* Sn5GeS6, atomically thin sheet: DFT (r2SCAN) (remark: doubtful) ionization potential 4.97 eV